DFT results

Task: estimate the r²SCAN on HSE06 geometries result for an interstitial titanium atom in beta-silicon nitride (charge 0, spin 1, about Ci symmetry, nucleus: N with 3 Si at 1.73 Å, 3.31 Å from the atom with the most spin, mean of 2 alike) (remark: this charge is never the stable one).
Answer: CQ(¹⁴N) -2.25 MHz and local spin population from Voronoi analysis 0.029 electrons

Q: What does TASK give for a Si dangling bond (backed by three Si) with added Cl near the interface of Al2O3 on Si(001) (0.9 Å into the Si from interface 1, the upper (001) face of Si against Al2O3) (remark: one site in one model; one charge is only metastable; a lower structure may be missing; the passivant doesn't stay bonded at the defect; the defect moves or rebonds away from this site; the same calculation in HSE06 missed its lab check)?
A: The thermodynamic transition level ε(-1/-2) relative to the Si valence band maximum is 1.14 eV.

Q: What does HSE06 on r²SCAN geometries give for a Ga atom (bonded to 4 O at 1.81 to 1.94 Å) in amorphous InGaZnO₄ with a low mass density of 5.24 g cm⁻³ (defect-free, melt-quenched sample 7) (remark: such values missed their lab check; a learned potential made the glass; the sign means little, as η is near 1)?
A: The C_Q (e²qQ/h) of ⁷¹Ga is 24.0 MHz.

Q: What does r²SCAN+rVV10 give for SiHMe3 adsorbed on bare Ti(0001) (intact molecule, surface coverage 0.84 nm^-2) (remark: the slab's magnetism is unchecked; the slab's magnetism is probably much exaggerated; at best metastable, as a reacted form is lower in r2SCAN+rVV10)?
A: The adsorption-induced deformation energy of the surface is 0.01 eV, the E_def(adsorbate) is 0.14 eV, the adsorbate-surface interaction energy relative to the deformed fragments is -0.91 eV and the Ec^nl contribution to E_ads is -0.39 eV.

Q: What does rev-vdW-DF2 give for gold ad-atom on a single freestanding sheet of 2H-phase WSe₂ (remark: its spin or shape changed in this method; not checked against measurements)?
A: The binding energy of the free neutral atom to the sheet (positive if bound) is 0.87 eV.

Q: What does DFT-PBEsol give for antipolar orthorhombic (Pbca) ZrO2 with La on 6.25% of the cation sites and compensating vacancies on 1.56% of the O sites, with the dopants filling adjacent cation planes in turn, normal to the polar phase's b axis (no external stress, supercell composition Zr₃₀La₂O₆₃) (remark: not checked against measurements)?
A: The theoretical VBM–CBM gap (counting any defect levels) is 3.57 eV.

Task: estimate the transition-state theory on r²SCAN+rVV10 result for the reaction [C4H10O3P]H* + HfCl4 → [C4H10O3P]HfCl3* + HCl at a full inhibitor layer of butylphosphonic acid (bound by BuPO3H2 + OH* → PC4H10O3* + H2O; 3.4 per nm²) on amorphous TiO₂ film surface with an areal OH density of 4.1/nm² (supercell area 1.46 nm², p_gas = 10 Pa) (remark: not checked against measurements; an unconfirmed saddle; one patch of a glass that a learned potential made; with estimated vibrations).
Answer: Arrhenius activation energy at 250 °C, relative to the adsorbed state 0.91 eV, log10 of the forward prefactor in s⁻¹ at 250 °C, with the adsorbed state as the initial state 13.1, log10 of the forward rate constant from the adsorbed state (s⁻¹) at 250 °C 4.3 and log10 of the reactive uptake coefficient at 250 °C 0.0

Q: What does RPBE//rev-vdW-DF2 give for Ir–CH₃C(O)CC(CH₃)O bond cleavage in Ir(CH₃C(O)CC(CH₃)O)(C₂H₄)₂*, yielding Ir(C₂H₄)₂* and CH₃C(O)CC(CH₃)O*, on Ir(211)?
A: The Ea from the adsorbed reactant is 0.15 eV.

Q: What does DFT-r2SCAN give for Ar migration by the interstitial mechanism in Rh (space group Fm-3m) (remark: not checked against measurements; the small cell strains the interstitial, raising its energy; the small cell strains the saddle, raising its energy)?
A: The classical energy barrier to three-dimensional migration (no ZPE) is 0.61 eV and the migration energy for three-dimensional diffusion including zero-point energy is 0.59 eV.

Q: What does r²SCAN+rVV10 give for HCOOH adsorbed on bare bixbyite-structured Y₂O₃(111) (coverage 0.52 per nm², reacted: split into CHO2 (on Y) and H (on O), 1 O-H bond opened) (remark: other products may be lower)?
A: The reactive adsorption energy E_ads vs. gas-phase adsorbate (more negative = stronger binding) is -3.45 eV.

Q: What does PBEsol on HSE06 geometries give for interstitial oxygen in HZO (space group Pc) (polar orthorhombic phase, Hf and Zr in alternate (001) planes, charge +1, spin 1/2, about C1 symmetry, nucleus: Zr with 7 O at 2.03 to 2.28 Å, 4.57 Å from the atom with the most spin) (remark: this charge is never the stable one; the isotropic part lacks core polarization)?
A: The ⁹¹Zr anisotropic hyperfine coupling constant b (A∥ = a + 2b) is -1.04 MHz.

Q: What does rev-vdW-DF2 give for an ordered monolayer of the alkene C10H20 (Si-H* + R-CH=CH2 → Si-CH2CH2R*, R = octyl) on (111) face of Si with one Si–H bond per top-layer atom (5.21 molecules per square nanometre, with 2 in the computational cell) (remark: this kind of calculation missed its lab check)?
A: The height of the monolayer's topmost atom above that of the uncoated surface, excluding hydrogen atoms is 13.1 Å.

Q: What does PBEsol + Landauer transport give for interstitial C at the 52.2° Σ75 asymmetric GB in bcc Mo with (3 4̄ 0)/(2 1̄1 10) planes (site at rank 87 of 140 in descending stability according to a machine-learned interatomic potential, solute atoms per area 0.67 nm⁻²) (remark: the same calculation in r2SCAN missed its lab check on pure metals' clean boundaries)?
A: The excess specific resistance relative to the clean boundary is 0.035 fΩ m², the areal resistance is 0.941 fΩ m², the mean electron reflection probability for incidence from the (3 4̄ 0) grain is 53.7 %, the mean electron reflection probability for incidence from the (2 1̄1 10) grain is 53.0 % and the areal Landauer conductance is 0.5669 ×10¹⁵ S/m².

Task: estimate the B2GP-PLYP-D3(BJ)//ωB97X-D3(BJ) result for the gas-phase ion-pair formation e⁻ + MgH(vinyl) → Mg(vinyl)⁺ + H⁻ + e⁻ (remark: not checked against measurements).
Answer: 0 K thermochemical limit for the reaction 9.04 eV

Task: estimate the r²SCAN+rVV10 with PBEsol's Born charges and ε∞ result for (Zn, Nb) co-doped SrTiO₃ perovskite (1 Zn and 2 Nb on Ti sites per 4 f.u.) (most stable configuration found, fully relaxed, P1 symmetry, pseudocubic a ≤ b ≤ c, clamped single-domain values at 0 K) (remark: this method missed its lab check; a very soft mode makes the permittivity uncertain along one axis; the cell is polar, so this may be a frozen ferroelectric's response; omits the quantum motion that keeps real SrTiO3 non-polar).
Answer: ⟨εs⟩ 146, static dielectric constant ε0 in the a direction 322, static dielectric constant along b 63.4 and static permittivity parallel to the c axis 53.0

Task: estimate the r²SCAN+rVV10 result for an N atom (bonded to 2 C, and to Hf of the surface) of intact adsorbed imidazole on HfO₂(1̄11) (monoclinic, hydroxylated, 2.3 terminal OH nm⁻² + 2.3 bridging OH nm⁻²) (adsorption density 0.76 nm⁻²).
Answer: shortest N–C bond 1.32 Å, N-C bond length (max) 1.38 Å, interatomic distance of the N-Hf bond (adsorbate to substrate) 2.33 Å and height above the topmost non-hydrogen atom of the adsorbate-free surface 0.7 Å

Q: What does ωB97M-V//ωB97X-D3(BJ) give for gaseous RuCl2(CO)2⁺ (doublet, cation of: dicarbonyldichlororuthenium) (remark: a ground state's spin is unsure)?
A: The electronic spin-state splitting E_quartet − E_doublet is -0.07 eV.

Task: estimate the ωB97M-V//r²SCAN+rVV10 with a CCSD(T) cluster correction result for the reaction Ge-H* + BCl3 → Ge-Cl* + BHCl2 on H-passivated Ge(100)-2×1 with each dimer atom bonded to one H (lateral cell area: 1.28 nm²) (remark: not checked against measurements).
Answer: ΔE_rxn (separated reactants → adsorbed products) -0.39 eV, energy of the separated products relative to the separated reactants -0.07 eV and E_des of the gaseous product 0.32 eV

Task: estimate the HSE06 on r²SCAN geometries result for ZnO (space group P63mc) doped with 1.2×10²¹ cm⁻³ Be (2.78% of the Zn sublattice) (periodic charge-neutral doping, pristine r2SCAN lattice constants, SOC not included) (remark: not checked against measurements).
Answer: doping-induced valence band edge shift (aligned at the host cores) -0.031 eV, spectral weight PKm(k) of the valence band edge state 94 %, Be character of the VBM 0.0 %, host-core-aligned shift of the conduction band minimum (CBM) with doping 0.013 eV, fraction of spectral weight preserved at the conduction band edge 100 % and Be contribution to the conduction band minimum 0.7 %

Task: estimate the r²SCAN+rVV10 result for single Li atom on freestanding graphene with a divacancy reconstructed into three pentagons and three heptagons (remark: not checked against measurements).
Answer: cross-layer diffusion barrier starting at the landing site 2.83 eV

Task: estimate the r²SCAN ΔSCF result for a gallium monovacancy adjacent to an interstitial fluorine atom in wurtzite gallium nitride (charge -2, atom: N with 1 F at 1.47 Å and 3 Ga at 1.95 to 1.96 Å, 1.5 Å from the defect) (remark: such values missed their lab check).
Answer: N 1s binding energy shift with respect to the pristine bulk 1.32 eV, initial-state component of the nitrogen 1s XPS chemical shift, referenced to the defect-free host 1.26 eV and screening contribution to the N 1s binding-energy shift with respect to the pristine crystal 0.06 eV

Q: What does B2GP-PLYP-D3(BJ)//ωB97X-D3(BJ) give for gaseous YCl2(OEt) (name: dichloro(ethoxo)yttrium) (remark: not checked against measurements)?
A: The vertical IP is 10.52 eV, the adiabatic ionization energy (AIE) is 9.67 eV, the EA_vert is 0.92 eV, the adiabatic electron affinity is 1.08 eV and the VDE (anion) is 1.28 eV.

Task: estimate the ωB97M-V/SMD//B3LYP-D4 result for the cleavage of the Ga–Sb bond by HF in water for the Ga(OH)₂(H₂O)-SbH₂ cluster model of GaSb (3 additional explicit water molecules, 1 M etchant, pathway in which the metal first binds the incoming group) (remark: this method missed its lab check; includes the metal's uptake of water; the metal may hold too few waters).
Answer: electronic energy ΔE of the product complex referenced to the free reactants -52.8 kJ mol⁻¹

Q: What does rev-vdW-DF2 give for Ge in place of one Si atom 4.6 Å below the Si/Ti-terminated C54-TiSi2(131) surface (axes a < b < c)?
A: The signed vertical distance of Ge above the clean slab's top atoms is -4.58 Å, the distance of Ge from the ideal lattice position is 0.01 Å, the shortest d(Ge–Ti) is 2.56 Å, the shortest d(Ge–Si) is 2.59 Å, the net charge on germanium (Bader partitioning) is -0.58 e and the maximum atomic displacement d_max in the host is 0.06 Å.

Q: What does LAK on r²SCAN geometries give for an O atom (bonded to 3 Zn; 3.06 Å from the defect) at an O vacancy holding one H (charge +1; as H on metal; the missing O was bonded to 1 Ga and 3 Zn; nearest metals Zn at 1.7 Å, Zn at 1.9 Å, Zn at 2.2 Å, Ga at 2.9 Å and Zn at 2.9 Å) in amorphous oxide with a metal composition of In:Ga:Zn = 1:3:6 (remark: such values missed their lab check; a learned potential made the glass)?
A: The nuclear quadrupole coupling constant C_Q of ¹⁷O is 4.40 MHz.

Q: What does r²SCAN+rVV10 give for the reaction Ge (adatom) + Ga (top layer) → Ge (top layer) + Ga (adatom) (an adatom's exchange into the top layer) on clean GaN(11-20) (1.14 nm² cell) (remark: not checked against measurements)?
A: The energy of reaction is -0.51 eV.

Task: estimate the DFT-PBEsol result for Cu2Sb (space group P4/nmm) (remark: not checked against measurements).
Answer: λ 0.318, electron–phonon transport coupling parameter λtr for current along a 0.351, transport electron-phonon coupling constant λtr along c 0.309 and logarithmically averaged phonon energy ħω_log 11.6 meV

Task: estimate the PBEsol ΔSCF on HSE06 geometries result for an In atom (bonded to 4 O at 2.07 to 2.29 Å and 1 N at 2.14 Å; bonded to the added N; 1.1 Å into the amorphous InGaZnO4 from the interface) at an O vacancy with added N (charge -1; 2.5 Å into the amorphous InGaZnO4 from the interface) in a stack of amorphous Al₂O₃ film on amorphous InGaZnO₄ (remark: atoms' shifts narrowly missed their lab check; one small model of the interface; includes a wider rearrangement of the stack).
Answer: In 3d binding energy shift with respect to the same atom without the defect -0.63 eV, In 3d chemical shift due to initial-state effects, relative to the same atom in the defect-free system -0.54 eV and final-state term of ΔEB(In 3d) relative to the same atom in the defect-free model -0.09 eV

Q: What does r²SCAN+rVV10 give for the reaction AsH3(g) + Cl* → AsH2* + HCl(g) (exchange with a surface group; the two bonds swap partners) at a surface Ge atom next to Si on Cl-covered Si(001)-2×1 (2.36 nm² cell) (remark: its k-points omit Γ, so the gap may be too wide)?
A: The theoretical electronic gap of the thin slab model with its surface states prior to the reaction step is 1.85 eV and the theoretical thin-slab band gap including surface states after the reaction and removal of any gaseous product is 1.85 eV.

Q: What does r²SCAN+rVV10 give for the etch step CH3Cl(g) → CH3 (on 3 Ru) + Cl (on 3 Ru) (CH3Cl breaking its C-Cl bond) on bare Ru(0001) (1.01 nm² cell) (remark: not checked against measurements)?
A: The adsorption energy of the reactant in the initial state, negative when bound is -0.79 eV and the reaction energy with the separated reactants as the zero of energy is -2.89 eV.

Task: estimate the r²SCAN-D4//ωB97X-D3(BJ) result for the gas-phase dissociative electron attachment e⁻ + GeH3Et → GeH3 + C2H5⁻ (remark: not checked against measurements).
Answer: 0 K thermochemical limit for the reaction 3.32 eV

Q: What does a collision-limit estimate on PBE0-D3(BJ) give for the gas-phase reaction TaEt4 → TaEt3 + Et (remark: not checked against measurements; a ground state's spin is unsure)?
A: The upper-limit estimate of log10(k∞ / s⁻¹) at T = 200 °C is -11.5, the upper-limit estimate of log10(k∞ / s⁻¹) at T = 300 °C is -6.1 and the upper-limit estimate of log10(k∞ / s⁻¹) at T = 400 °C is -2.3.